DFT-HSE06 gives a (110) film of Nb$_2$IrPd (~8 Å thick, outermost Nb replaced by V) a calculated band gap of 0.0 eV.